compound, case, theory, remark, result
elementary step MoO2Cl2* + Al* ⟶ MoO2Cl* + AlCl* on Al-precovered Mo(321) at 5.4 Al per nm², supercell area of 1.11 nm², harmonic transition-state theory on r²SCAN+rVV10//rev-vdW-DF2, "the same calculation in rev-vdW-DF2 missed its lab check on clean surfaces' barriers; it may split as it lands; may be too fast, as any rise to the separated fragments isn't counted", log10 of the forward rate constant in site⁻¹ s⁻¹ at 200 °C and unit coverages 7.4; log10 of the forward rate constant in site⁻¹ s⁻¹ at 300 °C and unit coverages 8.3; log10 of the forward rate constant in site⁻¹ s⁻¹ at 400 °C and unit coverages 9.0
reaction N2H4* → 2 NH2* on Ru(0001) precovered with 2.0 tmm per nm², "1.02 nm² cell, tmm: trimethylenemethane", harmonic transition-state theory on r²SCAN+rVV10//rev-vdW-DF2, the same calculation in rev-vdW-DF2 missed its lab check on clean surfaces' barriers, "200 °C forward rate constant, log10(k/s⁻¹) 9.9; 300 °C forward rate constant, log10(k/s⁻¹) 10.5; 400 °C forward rate constant, log10(k/s⁻¹) 10.9; log10 of the reverse rate constant in s⁻¹ at 300 °C, per site at unit coverages -7.7"
the reaction SiH2Cl2* → SiHCl2* + H* on Co/Si-terminated CoSi(100) precovered with 2.6 acac per nm², "1.56 nm² cell, acac: acetylacetonate", harmonic transition-state theory on r²SCAN+rVV10//rev-vdW-DF2, the same calculation in rev-vdW-DF2 missed its lab check on clean surfaces' barriers; it may split as it lands; the slab's lower magnetic state isn't used, "200 °C forward rate constant, log10(k/s⁻¹) 12.3; 300 °C forward rate constant, log10(k/s⁻¹) 12.2; 400 °C forward rate constant, log10(k/s⁻¹) 12.1"
dissociation of adsorbed Si3H8 into adsorbed SiH3SiH2 and SiH3 on the Si-terminated (112) surface of tetragonal MoSi2 carrying 14.5 F atoms per nm², supercell area of 1.24 nm², harmonic transition-state theory on r²SCAN+rVV10//rev-vdW-DF2, "the same calculation in rev-vdW-DF2 missed its lab check on clean surfaces' barriers; the surface itself rearranges; the layer rearranges into a lower form than its reference; the layer has a lower arrangement that the search missed; counts from the reactant's rearranged layer; may include a further rebuilding of the surface; no saddle, and the path may rise further", "200 °C forward rate constant, log10(k/s⁻¹) -15.0; 300 °C forward rate constant, log10(k/s⁻¹) -9.9; 400 °C forward rate constant, log10(k/s⁻¹) -6.2"
*AlH(CH3)2Cl → *Al(CH3)2Cl + *H on NiAl(100) (Al-terminated), -, harmonic transition-state theory on optB88-vdW//rev-vdW-DF2, the same calculation in rev-vdW-DF2 missed its lab check on barriers; a bond is so stretched that an adsorbate may be little more than its pieces, "200 °C forward rate constant, log10(k/s⁻¹) 5.7; 300 °C forward rate constant, log10(k/s⁻¹) 7.0; 400 °C forward rate constant, log10(k/s⁻¹) 7.9"
"transfer of CO from Ir(acac)(CO)2* to the surface, forming Ir(acac)(CO)* and CO*, on Ir(100)", acac: acetylacetonate, harmonic transition-state theory on rev-vdW-DF2, "this method missed its lab check on barriers; the barrier may be too low, as DFT didn't follow the whole path; it probably has a faster way to split", "200 °C forward rate constant, log10(k/s⁻¹) 12.7; 300 °C forward rate constant, log10(k/s⁻¹) 12.9; 400 °C forward rate constant, log10(k/s⁻¹) 13.1; log10 of the reverse rate constant in s⁻¹ at 300 °C, per site at unit coverages 6.4; log10 γ at 300 °C, γ = reaction probability per gas-surface collision 0.0"
*CHCHCHCHCH → *CHCHCHCHC + *H over Pt(111), -, harmonic transition-state theory on optB88-vdW//rev-vdW-DF2, the same calculation in rev-vdW-DF2 missed its lab check on barriers, "200 °C forward rate constant, log10(k/s⁻¹) 7.4; 300 °C forward rate constant, log10(k/s⁻¹) 8.5; 400 °C forward rate constant, log10(k/s⁻¹) 9.2; log10 of the reverse rate constant in s⁻¹ at 300 °C, per site at unit coverages 7.1"
"SiH3CH3(ads) → SiH2CH3(ads) + H(ads) on Mo3Si(110) (Si termination, Cl precoverage 8.9 nm⁻²)", supercell area of 1.35 nm², harmonic transition-state theory on rev-vdW-DF2, "this method missed its lab check on clean surfaces' barriers; the layer rearranges into a higher form than its reference, and a lower one may exist; only an estimate, as no saddle converged", "200 °C forward rate constant, log10(k/s⁻¹) 0.3; 300 °C forward rate constant, log10(k/s⁻¹) 2.0; 400 °C forward rate constant, log10(k/s⁻¹) 3.3; log10 of the reverse rate constant in s⁻¹ at 300 °C, per site at unit coverages 8.6; log10 of the reactive sticking coefficient at 300 °C, neglecting site blocking by the layer -11.1"
*CH2CHCHCH → *CH2CHCCH + *H over Rh(100), -, harmonic transition-state theory on rev-vdW-DF2, this method missed its lab check on barriers, "200 °C forward rate constant, log10(k/s⁻¹) 11.5; 300 °C forward rate constant, log10(k/s⁻¹) 11.7; 400 °C forward rate constant, log10(k/s⁻¹) 12.0; log10 of the reverse rate constant in s⁻¹ at 300 °C, per site at unit coverages 7.1"
reaction Al(CH3)3* → Al(CH3)2* + CH3* on Al-terminated θ-CuAl2(001) precovered with 2.2 Me-amd per nm², "1.83 nm² cell, Me-amd: N,N'-dimethylacetamidinate", harmonic transition-state theory on r²SCAN+rVV10//rev-vdW-DF2, the same calculation in rev-vdW-DF2 missed its lab check on clean surfaces' barriers; the layer has a lower arrangement that the search missed, "200 °C forward rate constant, log10(k/s⁻¹) 6.6; 300 °C forward rate constant, log10(k/s⁻¹) 7.4; 400 °C forward rate constant, log10(k/s⁻¹) 8.0; log10 of the reverse rate constant in s⁻¹ at 300 °C, per site at unit coverages 6.2; log10 of the reactive sticking coefficient at 300 °C, neglecting site blocking by the layer -0.1"
the reaction Ni(cyclo[C(CHCH3)CHCHCHCH])* → Ni* + cyclo[C(CHCH3)CHCHCHCH]* on Ni-terminated δ-Ni2Si(100) (axes b < a < c) precovered with 15.3 Si per nm², 1.05 nm² cell, harmonic transition-state theory on RPBE//rev-vdW-DF2, the saddle has no imaginary mode on a rigid slab; DFT didn't follow the whole path; the saddle is mainly another motion than the bond's breaking, "200 °C forward rate constant, log10(k/s⁻¹) 2.9; 300 °C forward rate constant, log10(k/s⁻¹) 4.6; 400 °C forward rate constant, log10(k/s⁻¹) 5.8; log10 of the reverse rate constant in s⁻¹ at 300 °C, per site at unit coverages 4.2"
"transfer of a N(CH3)2 ligand from adsorbed Al(N(CH3)2)2(Cp) to the Al-terminated RuAl(100) surface, leaving Al(N(CH3)2)(Cp)*", -, harmonic transition-state theory on r²SCAN+rVV10//rev-vdW-DF2, "the same calculation in rev-vdW-DF2 missed its lab check on barriers; an adsorbate's ring lies on the surface, and has nearly left its metal", "200 °C forward rate constant, log10(k/s⁻¹) 3.5; 300 °C forward rate constant, log10(k/s⁻¹) 5.3; 400 °C forward rate constant, log10(k/s⁻¹) 6.5"
the reaction Sc(N(CH3)2)* → Sc* + N(CH3)2* on Sc/Si-terminated ScSi(010) (axes c < a < b), -, harmonic transition-state theory on rev-vdW-DF2, "this method missed its lab check on barriers; only an estimate, as no saddle converged", "200 °C forward rate constant, log10(k/s⁻¹) 1.6; 300 °C forward rate constant, log10(k/s⁻¹) 3.5; 400 °C forward rate constant, log10(k/s⁻¹) 4.8; log10 of the reverse rate constant in s⁻¹ at 300 °C, per site at unit coverages 11.0"
"cyclo[CH(SiI)CHCHCHCH]* → cyclo[CH(Si)CHCHCHCH]* + I* step on NiSi(010) (mixed Ni/Si termination, axes b < a < c)", -, harmonic transition-state theory on RPBE//rev-vdW-DF2, the saddle has no imaginary mode on a rigid slab, "200 °C forward rate constant, log10(k/s⁻¹) 7.7; 300 °C forward rate constant, log10(k/s⁻¹) 8.6; 400 °C forward rate constant, log10(k/s⁻¹) 9.2; log10 of the reverse rate constant in s⁻¹ at 300 °C, per site at unit coverages 9.1"
Hf(NH3)I2(a) → Hf(NH3)I(a) + I(a) on HfN(100)-Hf/N, -, harmonic transition-state theory on optB88-vdW//rev-vdW-DF2, the same calculation in rev-vdW-DF2 missed its lab check on barriers, "200 °C forward rate constant, log10(k/s⁻¹) 8.9; 300 °C forward rate constant, log10(k/s⁻¹) 9.6; 400 °C forward rate constant, log10(k/s⁻¹) 10.1"
splitting of CH3OH* into CH3* + OH* on the mixed cobalt/silicon-terminated CoSi2(110) surface, -, harmonic transition-state theory on r²SCAN+rVV10//rev-vdW-DF2, the same calculation in rev-vdW-DF2 missed its lab check on barriers, "200 °C forward rate constant, log10(k/s⁻¹) 3.6; 300 °C forward rate constant, log10(k/s⁻¹) 5.5; 400 °C forward rate constant, log10(k/s⁻¹) 6.8; log10 of the reverse rate constant in s⁻¹ at 300 °C, per site at unit coverages -7.9; log10 γ at 300 °C, γ = reaction probability per gas-surface collision -4.3"